monoclinic ScOI (scandium oxyiodide) (space group C2/m, No. 12) / HSE06 hybrid DFT / formation energy from the elements -2.73 eV atom⁻¹